Simulation summary

Our DFT code (PBEsol+U) run on h⁺ in In2O3 (corundum) at 0% and −1.2% strain finished: carrier self-trapping energy (Est) = 0.846 eV, energy barrier for hopping = 0.428 eV, optical trap depth = 2.18 eV
VASP (tuned hybrid, single points) run on hole in zircon HfSiO4 finished: carrier self-trapping energy (Est) = 0.451 eV, energy barrier for hopping = 0.295 eV
Our DFT code (PBEsol with a tuned U) run on h⁺ in Ga2O3 (corundum) at +3% and −1% strain finished: carrier self-trapping energy (Est) = 0.591 eV, energy barrier for hopping = 0.409 eV, optical trap depth = 2.28 eV
HSE with exact exchange tuned to Koopmans' condition for each design run on a hole in corundum Al2O3 at strains of −3% and 0% finished: carrier self-trapping energy (Est) = 0.575 eV, energy barrier for hopping = 0.141 eV, optical trap depth = 2.31 eV, energy remaining after the hole is removed = 0.000 eV